Calculated properties

1. Co$_4$GdP$_4$ (No. 123): r²SCAN net spin moment 0.8 μB per atom